First-principles data

r2SCAN meta-GGA gives a (10-10)-oriented surface of Ti3N (R-3c, #167) a work function of 3.18 eV.